DFT results

MgPd2Cu in P4/mmm, neutral interstitial carbon atom, 32-site supercell by DFT-r2SCAN => electronic density of states near the Fermi level (within about 0.4 eV) 0.267 states/eV per atom
V3Cu2 in I4/mmm, substitutional nickel on the copper site, sublattice concentration 1/10 by DFT-r2SCAN => electronic density of states near the Fermi level (within about 0.4 eV) 0.756 states/eV per atom
Sc2Au2Zn3 in C2/m, neutral Sc-on-Zn antisite (6-fold site), 28-atom cell by DFT-HSE06 => electronic density of states near the Fermi level (within about 0.4 eV) 0.383 states/eV per atom
Mo3VS3Te5 in P1, substitutional bismuth on the molybdenum site (site 1 of 3), sublattice concentration 1/6 by r2SCAN+rVV10 => electronic density of states near the Fermi level (within about 0.4 eV) 0.469 states/eV per atom
Zr3Ti3NbN7 in Cm, substitutional carbon on the nitrogen site (site 1 of 7), sublattice concentration 1/21 by DFT-PBEsol => electronic density of states near the Fermi level (within about 0.4 eV) 0.380 states/eV per atom
GdAl2Si2 in P-3m1, neutral aluminum vacancy defect, 30-site supercell by DFT-PBEsol => electronic density of states near the Fermi level (within about 0.4 eV) 0.479 states/eV per atom, spin polarization near E_F -43.63 %, total spin moment per cell 42.05 Bohr magnetons, highest spin magnetic moment among all atomic sites 6.977 Bohr magnetons
ordered Ba0.75Sr0.25 in Cmcm by optB88-vdW => electronic density of states near the Fermi level (within about 0.4 eV) 1.443 states/eV per atom
Sc3C2 in R-3c by DFT-PBEsol => electronic density of states near the Fermi level (within about 0.4 eV) 0.661 states/eV per atom
WMnPd14 in P4/mmm, neutral tungsten on the palladium site (site 4 of 5), 32-site supercell by HISS (remark: doubtful: the cells may be in different spin or electronic states, so their differences needn't come from the stated change) => electronic density of states near the Fermi level (within about 0.4 eV) 0.476 states/eV per atom, spin polarization near E_F -6.63 %, total spin moment per cell 8.072 Bohr magnetons
W in Pm-3n, substitutional yttrium (14-fold site), sublattice concentration 1/32 by HSEsol => electronic density of states near the Fermi level (within about 0.4 eV) 0.353 states/eV per atom
1T-TaS2 in P-3m1, substitutional molybdenum on the tantalum site, sublattice concentration 1/9 by DFT (LDA) (remark: doubtful: a reported test of magnetic order or of stability may not show what is said of it) => electronic density of states near the Fermi level (within about 0.4 eV) 0.341 states/eV per atom
RuO2 in P4_2/mnm, substitutional rhodium on the ruthenium site, sublattice concentration 1/8 by DFT-HSE06 => electronic density of states near the Fermi level (within about 0.4 eV) 0.233 states/eV per atom
Zn in R-3m, substitutional cadmium (site 1 of 2), doped with 8.33% cadmium by DFT-r2SCAN (remark: doubtful: the result may owe much to the strain of another method's geometry) => electronic density of states near the Fermi level (within about 0.4 eV) 0.192 states/eV per atom
ScTeSe in Cmcm, substitutional phosphorus on the tellurium site, doped with 12.5% phosphorus by DFT (LDA) => electronic density of states near the Fermi level (within about 0.4 eV) 0.257 states/eV per atom
InGa2B2Sb5 in Cm by DFT-PBEsol => electronic density of states near the Fermi level (within about 0.4 eV) 0.145 states/eV per atom
Cu3AsS4 in P-43m, substitutional silicon on the copper site, sublattice concentration 1/12 by DFT-r2SCAN => electronic density of states near the Fermi level (within about 0.4 eV) 0.365 states/eV per atom
HfSi in Fm-3m by r2SCAN-L => electronic density of states near the Fermi level (within about 0.4 eV) 0.255 states/eV per atom
MgSc2In in C2/m by DFT-PBEsol => electronic density of states near the Fermi level (within about 0.4 eV) 0.868 states/eV per atom, G_VRH 38.72 GPa, aggregate Young's modulus Y (VRH) 96.60 GPa, ν (Hill average) 0.247, v_L (polycrystal) 5.141 km/s, transverse acoustic velocity v_T in polycrystalline form 2.978 km/s
CuGaSn2O6 in R3 by DFT-PBEsol => electronic density of states near the Fermi level (within about 0.4 eV) 0.604 states/eV per atom
Sr2Au3Ga6 in P31m, neutral gold vacancy defect, 33-site supercell by DFT (LDA) => electronic density of states near the Fermi level (within about 0.4 eV) 0.417 states/eV per atom
ordered TaTi3Si2.5Ge1.5 in Pm, substitutional niobium on the tantalum site (next to 3 Ge, 5 Si, 2 Ta and 2 Ti), sublattice concentration 1/4 by rev-vdW-DF2 => electronic density of states near the Fermi level (within about 0.4 eV) 0.600 states/eV per atom
Mg4Pt3 in R-3m, substitutional gold on the platinum site (14-fold site), sublattice concentration 1/12 by MS0 => electronic density of states near the Fermi level (within about 0.4 eV) 0.321 states/eV per atom
TaNb4Ga3 in C2/c, neutral Ta vacancy, 32-atom cell by MS-PBEl => electronic density of states near the Fermi level (within about 0.4 eV) 0.657 states/eV per atom
Hf2Ta3Mo3C8 in P1, neutral molybdenum on the tantalum site (site 2 of 3), 32-site supercell by BEEF-vdW (remark: doubtful: the cells may differ in a second way, such as a distortion that only some of them made, so their differences needn't come from the stated change) => electronic density of states near the Fermi level (within about 0.4 eV) 0.310 states/eV per atom